TaB2 [No. 191], Sn interstitial by r2SCAN (remark: not checked against measurements; the ideal crystal is unstable in this method; it pushes an atom of B off its site) → solution energy of Sn relative to bulk Sn 13.52 eV
Si(111) with CH3 chemisorbed on all top-layer Si atoms, one per atom, surface Si atom (bonded to C and 2 Si, and to O of the adsorbate; 1.6 Å below the adsorbate-free surface's top heavy atom) beside reacted RuO4 (split into HORu (with H from the slab, on C) and 3 × O (on Si)), coverage 0.87 per nm² by r2SCAN on r2SCAN+rVV10 geometries (remark: other products may be lower) → Bader effective charge of silicon in the ground state 1.19 e, final-state Bader charge of Si, including the core-hole charge 0.35 e
beta-Si3N4, Tc at the Si position, charge +1, spin 1, about Cs symmetry, nucleus: Si with 4 N at 1.72 to 1.76 Å, 3.23 Å from the atom with the most spin, mean of 2 alike by PBEsol on HSE06 geometries (remark: the isotropic part lacks core polarization) → A_iso(²⁹Si) -13.0 MHz, axial spin-dipolar term b of the ²⁹Si A-tensor (A∥ = a_iso + 2b) -1.23 MHz
adsorbed SiF4 on Si-terminated Mo5Si3(110) by rev-vdW-DF2 (remark: this method missed its lab check) → adsorption energy, with more negative values meaning stronger binding -0.22 eV, formation energy E_f with respect to gaseous HF, SiH4 and H2 -5.38 eV
Si0.5Ge0.5(100) p(2×2) buckled-dimer surface with 9.8 O atoms nm⁻² adsorbed on the initially clean surface, 1.23 nm² cell by r2SCAN+rVV10 (remark: a rebuilt layer, which a real surface needn't reach; one random arrangement of the alloy; this method missed its lab check on level shifts) → highest occupied state of the slab's upper half relative to the vacuum level -4.68 eV, CBM of the slab's upper half vs. vacuum -3.74 eV
monoclinic HfO2 [P21/c], La on Hf's site next to N on O's site, charge -1, spin 1/2, on the O site with 4 Hf at a mean 2.20 Å, about C1 symmetry, nucleus: La with 6 O at 2.23 to 2.44 Å and 1 N at 2.42 Å, part of the defect, 2.42 Å from the atom with the most spin by DD-PBE0 on HSE06 geometries (remark: this charge is never the stable one) → local spin population from Voronoi analysis 0.053 electrons
bare ZrN(100) surface, ordered monolayer of the thiol C4H10S (R-SH → RS* + ½ H2, R = butyl), 4.77 molecules per nm², 1 per cell by r2SCAN+rVV10 on rev-vdW-DF2 geometries (remark: not checked against measurements) → reaction energy per molecule relative to the uncoated surface and gas-phase molecules (negative = favorable) -2.33 eV, work function of the unfunctionalized surface 2.28 eV
Rh(acac)(CO)2 adsorbed on Rh(111) precovered with 5.1 C2H5 per nm², 1.57 nm² cell, acac: acetylacetonate by r2SCAN+rVV10//rev-vdW-DF2 (remark: the same calculation in rev-vdW-DF2 missed its lab check on clean surfaces; the slab's lower magnetic state isn't used) → adsorption energy, with more negative values meaning stronger binding -2.23 eV, change in adsorption energy relative to the clean surface (positive = weaker binding) 1.72 eV
a single Ti adatom at a B step (with a triangular microfacet) of Ru(0001) by RPBE → adatom energy at the step bottom relative to the terrace -0.467 eV
amorphous mixed oxide of indium, gallium and zinc in the atomic proportions 5:1:3, O atom (neighbours Zn at 1.88 Å (which has 3 O), Zn at 2.05 Å (5 O), In at 2.07 Å (4 O); H at 2.26 Å; 2.26 Å from the defect) at an O vacancy with one H 3.8 Å away (charge -1; as H on metal; the missing O was bonded to 1 Ga and 2 Zn; the metals nearest to the vacant site are In at 1.6 Å, In at 1.8 Å, Zn at 1.9 Å, Zn at 3.5 Å and In at 3.6 Å) by LAK ΔSCF on r2SCAN geometries (remark: not checked against measurements; a learned potential made the glass; it may ionize in a larger cell; metals trap two of the electrons, and in HSE06 such forms are almost never as stable as charge +1; without the cell's charged background, about 0.2 eV higher per unit of positive charge) → O 1s core-level binding energy shift relative to the O average in the defect-free film -1.54 eV
vacancy-compensated Ca-substituted B1-AlN (dopant cation fraction 6.25%, 2.08% of N sites empty), stress-free, one quasi-random Al45Ca3N47 cell by r2SCAN (remark: the same calculation in r2SCAN+rVV10 missed its lab check) → ΔE relative to wurtzite 326.3 meV per formula unit
amorphous In-Ga-Zn oxide (In:Ga:Zn = 2:1:2), In atom (bonded to 6 O; to 7 O without the defect; 3.44 Å from the defect) at interstitial H (charge -1; as H on metal; nearest metals In at 1.8 Å, In at 2.2 Å, Ga at 2.7 Å, Zn at 2.8 Å and Ga at 2.9 Å) by HSE06 on r2SCAN geometries (remark: such values missed their lab check, which had only other elements; a learned potential made the glass; usually not the lowest form at this charge; the sign means little, as η is near 1) → indium-115 quadrupolar coupling C_Q -101 MHz
alpha-Bi2Te3, Mo interstitial by r2SCAN+rVV10 with HSE06 band edges (remark: a lower state may be missing; a further charge may be stable; this method missed its lab check) → q_max (stable charge states) 3 e, lower end of the stable charge-state range 0.00 e
zircon (ZrSiO4), P at the Si position, net spin 1 μB at charge -2 and 0 μB at charge -3, in a metastable form at charge -2 by DD-r2SCAN (remark: it has rearranged away from the named sites; one charge is never the lowest (negative U); such values missed their lab check) → full width at half maximum of the emission band at 0 K for hole capture at charge -3 0.57 eV
amorphous mixed oxide of indium, gallium and zinc in the atomic proportions 1:3:2, Zn atom (bonded to 4 O; 3.90 Å from the defect) at an O vacancy with one H 3.9 Å away (charge -1; as H on metal; the missing O was bonded to 1 Ga and 3 Zn; the metals nearest to the vacant site are Ga at 1.6 Å, Zn at 1.6 Å, Ga at 2.0 Å, Ga at 3.2 Å and Ga at 3.3 Å) by r2SCAN (remark: such values missed their lab check; a learned potential made the glass; it may ionize in a larger cell; metals trap two of the electrons, and in HSE06 such forms are almost never as stable as charge +1) → C_Q (e²qQ/h) of ⁶⁷Zn 24.4 MHz, electric field gradient asymmetry parameter 0.20
planar-constrained hexagonal h-AlN with 8.33% of the cations replaced by Zn and 8.33% by Zr, clamped to the wurtzite phase's (0001) plane at -2% biaxial strain, one quasi-random Al40Zn4Zr4N48 cell by LDA (remark: not checked against measurements) → energy relative to the wurtzite film 480.3 meV per formula unit
otherwise clean Ge0.875Sn0.125(001)-2×1, strained to the lattice of Ge (−1.9%), reaction Cl* + H* → HCl(g) (recombinative desorption) at neighbouring atoms of two dimers in one row (Ge-Cl and Ge-H), 2.56 nm² cell by RPBE//r2SCAN+rVV10 (remark: r2SCAN+rVV10 missed its lab check on barriers; a state with two lone dangling bonds may have a lower, spin-polarized form; one random arrangement of the alloy; the saddle may be that of another motion) → activation energy E_a 1.21 eV, maximum uphill energy along the full pathway through desorption, from any state to any later one 1.21 eV
amorphous mixed oxide of indium, gallium and zinc in the atomic proportions 3:1:1, O atom (bonded to 3 In and 1 Ga; to 2 In and 1 Ga without the defect; 2.40 Å from the defect) at interstitial H (charge -1; as a hydroxyl; nearest metals Ga at 2.4 Å, Ga at 2.4 Å, In at 3.0 Å, In at 3.0 Å and Zn at 3.3 Å) by LAK on r2SCAN geometries (remark: such values missed their lab check; a learned potential made the glass; metals trap two of the electrons, and in HSE06 such forms are almost never as stable as charge +1; includes a lasting rearrangement of the glass) → C_Q (e²qQ/h) of ¹⁷O 2.85 MHz
InAlP2 [No. 115], vanadium at the In position by DD-RSH-CAM (remark: this method missed its lab check) → q_max (stable charge states) 0.00 e, lower end of the stable charge-state range -1 e
initially adsorbate-free GaAs(110) slab with Cl added at an areal density of 3.0 nm⁻², recoil ejection of As from the surface, kick along the outward normal to the As atom, which has 2 As-Ga and 1 As-As bonds to the surface and lies 0.50 Å below the highest atom, 1.35 nm² cell at 0 K, one trajectory after a recoil of 6.337 eV by r2SCAN molecular dynamics → peak retarding force on the recoiling arsenic atom 3.80 eV/Å, height gained by the arsenic atom at the force maximum 1.01 angstrom, polar angle of the outgoing velocity as the As comes free 23 deg, kinetic energy of As parallel to the surface at the moment of escape 0.10 eV, kinetic energy E_k of the slab as the arsenic atom comes free of the surface 1.32 eV, largest slab-atom displacement at the moment the ejected As comes clear 0.92 angstrom
LaF3(0001) facet, reaction La(acnac)3* → La vacancy + La(acnac)3(g) (acnac = 4-iminopent-2-en-2-olate) at a top La atom (originally bonded to 9 F), 1.33 nm² cell by HSE06-D3(BJ)//r2SCAN+rVV10 (remark: not checked against measurements; a state may be metastable; crowded by its periodic images) → energy cost of releasing the etch product from the surface into the gas phase 4.54 eV
α-cristobalite SiO2(101) slab with 4.9 single Si–OH groups per square nanometer of surface, reaction O-WF5* + Me2NNH2 → O-WF4(NHNMe2)* + HF (co-reactant's ligand exchange; following O-H* + WF6 → O-WF5* + HF; the grafted W is bonded to one O of the surface), 1.63 nm² cell by r2SCAN+rVV10 → vacuum-aligned highest occupied eigenvalue of the initial slab -8.51 eV, lowest unoccupied eigenvalue of the slab prior to the step (E_vac = 0) -5.16 eV, change in the slab's outward dipole per supercell on going from the initial surface to the saddle point 0.15 e Å
amorphous indium gallium oxide with an atomic In:Ga ratio of 1:1, In atom (bonded to 4 O at 2.01 to 2.15 Å), defect-free, quenched sample 6 by r2SCAN (remark: such values missed their lab check, which had only other elements; a learned potential made the glass) → indium-115 quadrupolar coupling C_Q 329 MHz, electric field gradient asymmetry parameter 0.68
hydroxylated wurtzite ZnO(0001), with 5.6 bridging OH per nm², surface O atom (bonded to Zn, and to B of the adsorbate; accepting an H bond from O; 0.5 Å above the adsorbate-free surface's top heavy atom) beside intact adsorbed BCl3, coverage 0.92 per nm² by r2SCAN on r2SCAN+rVV10 geometries (remark: the slab has an unscreened polarization field; at best metastable, as a reacted form is lower; a bond of the surface opens) → Bader effective charge of oxygen in the ground state -1.49 e, final-state Bader charge of O, including the core-hole charge -0.89 e